Calculated properties

Task: estimate the HSE06 result for a substitutional Rh impurity (RhC) in cubic diamond (C) (charge 0, spin 1/2, about C3v symmetry, nucleus: C with 4 C at 1.48 to 1.55 Å, 4.34 Å from the atom with the most spin, mean of 3 alike).
Answer: principal ¹³C hyperfine value (smallest in size) 9.35 MHz, principal ¹³C hyperfine value (middle in size) 9.67 MHz, principal ¹³C hyperfine value (largest in size) 14.2 MHz and core-polarization part of the isotropic ¹³C hyperfine coupling -0.89 MHz